{"formula": "wurtzite Al0.75Sc0.25N with 8.33% of the anions replaced by As", "case": "σ = 0, single SQS configuration, Al36Sc12N44As4", "xc": "r2SCAN+rVV10", "(Z*11 + Z*22)/2 of As, mean, with axis 3 along c [e]": -2.11, "mean c-axis Born effective charge of As [e]": -2.63}